| crystal | space group | system | theory | result |
|---|---|---|---|---|
| PbSi₂CGe₂ | Imm2 | - | r²SCAN+rVV10 | computed electronic band gap 0.00 eV |
| YHfB₄ | P6/mmm | 1/1 superlattice | PBEsol | C33 402.3 GPa; C44 216.6 GPa; unscreened plasma energy averaged over polarisation directions 5.442 eV; unscreened plasma energy in the basal plane 5.690 eV; Drude ħω_p (c-axis component) 4.909 eV; ⟨ρλ⟩ (orientational average) 12.51 10⁻¹⁶ Ω m² |
| cinnabar-phase CdTe | - | +1% axial strain along [1-100] at fixed cross-section | Stillinger-Weber (force field) | lowest Γ-point phonon frequency excluding acoustic modes (imaginary reported as negative) 18.67 cm^-1 |
| PtZn2Ga | P4/mmm | - | PBEsol | lowest Γ-point phonon frequency excluding acoustic modes (imaginary reported as negative) 88.51 cm^-1 |